DFT results

Crystal & Space group & System & Theory & Remark & Result \\
\hline
4H-silicon carbide & - & As_Si-H_i associate, cubic-like Si lattice site (k), N↑ − N↓ = 1 at charge +1 and 0 at charge 0 (moments in μB), local-minimum but not lowest-energy structure at charge +1 & HISS & one charge is never the lowest (negative U); such values missed their lab check & vertical emission energy for radiative electron capture at charge state +1 2.09 eV; vertical photoionization energy for electron emission from charge state 0 3.42 eV; classical (Franck-Condon) emission energy for radiative hole capture at charge 0 0.26 eV; vertical optical ionization energy, hole to the valence band, initial charge state +1 1.59 eV \\
MFM capacitor at 0 V (ferroelectric: tetragonal P4mm PbZr0.5Ti0.5O3 (001), both electrodes: V (001)) & - & 16 cation planes thick, ending in (Zr,Ti)O2 below and PbO above, ordered alloy, bcc V strained to fit the film, single domain, polarized away from the top interface & LDA on r2SCAN+rVV10 geometries & the same calculation in HSE06 missed its lab check; the electrode is strained by up to 5.3%; an interface reacted; carriers spilled into the film in r2SCAN+rVV10, so barriers and fields reflect a pinned band edge, not the interface & electron SBH at the interface on the tail side of the polarization vector 0.96 eV; electron barrier height for polarization directed toward the interface -0.33 eV; φBp at the interface where P points from the electrode into the film 1.41 eV; p-type Schottky barrier with polarisation pointing towards the interface 2.70 eV \\
gas-phase ligand exchange ScCp2Cl + Zn(C2H5)2 → Sc(C2H5)Cp2 + Zn(C2H5)Cl & - & - & ωB97X-D3(BJ) & - & r(Sc–C) for the bond formed in the first product 2.19 Å; MBO(Sc–C) for the new bond in the first product 0.94; q_Hirshfeld(Sc) in product 1 0.39 e; d(Zn–Cl) of the new bond in the second product 2.11 Å; Mayer bond order of the new Zn-Cl bond in the second product 1.02; Hirshfeld atomic charge of Zn in the second reaction product 0.50 e \\
Ru & P6$_3$/mmc & Ti on one Ru site paired with F displaced from the center of a second, vacant Ru site, supercell with 96 lattice sites & r2SCAN meta-GGA & this method missed its lab check on indium's pairs in Cu and Ag; may include binding to the vacancy beside F; the interaction reaches far, so further shells and periodic images may matter & E_bind for the most energetically favourable geometry found (positive if bound) 0.975 eV \\
TaN (tantalum nitride) & Fm-3m, #225 & free-standing (100) nanofilm (thickness 3.08 nm), thickness of 14 atomic planes & r2SCAN meta-GGA & not checked against measurements; partly reconstructed from the ideal cut & energy ΔE above the bulk crystalline phase (T = 0 K) -0.026 eV/atom; effective surface energy γ_eff at 0 K (excess energy per nominal area) -0.61 J m-2 \\
third intermediate in the aqueous cleavage of the Si-O bond of Si(OSiH3)3-OH (a cluster model of SiO2) by water (helped by ethylenediamine) & - & 3 further explicit waters, etchant at 1 mol/L, associative path; at this point: adduct & ωB97M-V/SMD//B3LYP-D4 & - & Si(central)–O(leaving) Wiberg index 0.42; IAO-derived charge of the silicon center 1.85 e; IAO-derived partial atomic charge on the O being displaced -0.74 e \\
amorphous In-Ga-Zn oxide (In:Ga:Zn = 1:4:1) & - & O atom (bonded to 2 Ga and 1 Zn; 3.93 Å from the defect) at interstitial H (charge +1; as a hydroxyl; nearest metals Ga at 2.2 Å, Zn at 2.4 Å, Ga at 2.7 Å, In at 2.8 Å and In at 2.9 Å) & r2SCAN meta-GGA & such values missed their lab check; a learned potential made the glass & ¹⁷O NMR quadrupolar coupling parameter C_Q 5.05 MHz; quadrupolar asymmetry parameter ηQ 0.22 \\
amorphous Al2O3 surface with an F coverage of 7.2 nm⁻² & - & ligand transfer F* + HI → I* + HF, which hands I to a top Al atom (originally bonded to 2 O and 2 F), 1.11 nm² slab cell & HSE06-D3(BJ)//r2SCAN+rVV10 & not checked against measurements; one patch of a glass that a learned potential made; the surface is metastable, as it has a lower form & E_ads before reaction (negative = bound) -0.66 eV; ΔE_rxn (separated reactants → separated products) 0.14 eV; reaction energy before product desorption, relative to the separated reactants -0.01 eV; product desorption energy 0.15 eV \\
reaction IrO(MeCp)* → Ir(MeCp)* + O* on Ir(100) & - & - & RPBE//rev-vdW-DF2 & this method puts whole depositions too far uphill; an adsorbate's ring lies on the surface, and has nearly left its metal & energy of reaction with all species adsorbed separately -0.85 eV \\
elementary step BF(ads) + H(ads) → HF(ads) + B(ads) on Pt(111) & - & - & harmonic transition-state theory on r2SCAN+rVV10//rev-vdW-DF2 & the same calculation in rev-vdW-DF2 missed its lab check on barriers; the saddle is only one stage's, and another may be higher; DFT didn't follow the whole path & log10 of the site-normalized forward rate constant in s⁻¹ at unit coverages, 200 °C -14.0; log10 of the site-normalized forward rate constant in s⁻¹ at unit coverages, 300 °C -9.4; log10 of the site-normalized forward rate constant in s⁻¹ at unit coverages, 400 °C -6.1; lg(k_rev/s⁻¹) at 300 °C, site-normalised, unit coverages 9.4 \\
a-InZnO (In:Zn = 2:1) & - & O atom (bonded to 3 In and 1 Zn; 3.17 Å from the defect) at interstitial H (charge +1; as a hydroxyl; nearest metals In at 2.6 Å, Zn at 2.6 Å, In at 2.7 Å, In at 2.7 Å and In at 3.0 Å) & r2SCAN meta-GGA & such values missed their lab check; a learned potential made the glass; includes a lasting rearrangement of the glass & ¹⁷O NMR quadrupolar coupling parameter C_Q 2.43 MHz; quadrupolar asymmetry parameter ηQ 0.73 \\
(101)-oriented alpha-cristobalite SiO2 with a silanol number of 4.9 OH/nm2 (all single silanols) & - & reaction O-SiH2(NHtBu)* + HCOOH → O-SiH2(O2CH)* + tBuNH2 (co-reactant's ligand exchange; following O-H* + SiH2(NHtBu)2 → O-SiH2(NHtBu)* + tBuNH2; the grafted Si is bonded to one O of the surface), A_cell = 1.63 nm² & r2SCAN+rVV10 & - & highest occupied level of the slab relative to the vacuum level before the reaction -6.45 eV; slab LUMO energy relative to vacuum before the reaction step -1.18 eV; highest occupied level of the slab relative to the vacuum level after the reaction and removal of any gaseous product -7.58 eV; E_LUMO of the reacted slab vs. vacuum (any gas-phase product removed) -1.70 eV \\
MgO (magnesium oxide) & - & Sc_Mg, charge 0, spin 1/2, about D4h symmetry, nucleus: O with 5 Mg at 2.08 to 2.13 Å and 1 Sc at 2.14 Å, 2.14 Å from the atom with the most spin, mean of 2 alike & r2SCAN on HSE06 geometries & a mean over unlike nuclei or directions; another electronic state than HSE06's; not a gapped ground state in this method; in a test radical the isotropic part was over 25% off the all-electron value & isotropic ¹⁷O HFCC -9.95 MHz; A_dip(¹⁷O) (A∥ = A_iso + 2A_dip) 1.71 MHz \\
gas-phase dissociation BPhCl2⁻ → BPhCl + Cl⁻ & - & - & ωB97M-V//ωB97X-D3(BJ) & not checked against measurements & fragmentation energy at 0 K 2.45 eV \\
the reactant complex of the gas-phase protolysis Al(C2H5)F2 + HF → AlF3 + C2H6 & - & singlet & ωB97M-V//ωB97X-D3(BJ) & not checked against measurements & ΔH(298 K) relative to separated reactants -53.8 kJ/mol \\
amorphous Ga2O3 & - & Ga atom (bonded to 5 O; 3.83 Å from the defect) at an O vacancy (charge +2; the missing O was bonded to 3 Ga; nearest metals Ga at 1.7 Å, Ga at 2.0 Å, Ga at 2.8 Å, Ga at 3.3 Å and Ga at 3.3 Å) & r2SCAN meta-GGA & such values missed their lab check; a learned potential made the glass; includes a lasting rearrangement of the glass; the sign means little, as η is near 1 & C_Q(⁷¹Ga) -16.6 MHz; quadrupolar asymmetry parameter ηQ 0.90 \\